DFT results

orthorhombic ordered Cs0.5K0.5Se in Pmc2_1, wavelength: 450
functional: HSE06 with independent particles
electronic permittivity by independent particles on HSE06's bands: 4.28